crystal, symmetry, case, theory, result
Pb2CuWO6, C2/m, -, OFR2, max. atomic spin moment m_s 0.633 Bohr magnetons
rhombohedral RbErS2 (rubidium erbium sulfide), #166, -1% uniaxial strain along [1-100], HSE06, max. atomic spin moment m_s 2.963 Bohr magnetons
KGeVCl6, C2, spins up-up-down-down, r2SCAN, max. atomic spin moment m_s 2.030 Bohr magnetons
Ba2CoB2O6, R-3m, +3.6% biaxial strain in the (0001) plane, HSEsol, max. atomic spin moment m_s 2.744 Bohr magnetons
CsRb2RhO4, I-4m2, -3% uniaxial strain along [001], HSE06, max. atomic spin moment m_s 0.919 Bohr magnetons; strain-induced change in total energy 2.077 meV per atom; σ_uniaxial (tensile > 0) -0.936 GPa
trigonal Gd2CN2O2, #164, on the lattice of Ho2CN2O2, rVV10+U+SOC, max. atomic spin moment m_s 6.787 Bohr magnetons; maximum absolute site-resolved orbital moment m_orb 0.007 Bohr magnetons
trigonal RbMnVF6 (rubidium manganese vanadium fluoride), #149, -, HSE06, max. atomic spin moment m_s 4.642 Bohr magnetons
cubic TiFe2Ge (titanium iron germanide), #225, on the lattice of HfFe2Ge, PBEsol, max. atomic spin moment m_s 0.000 Bohr magnetons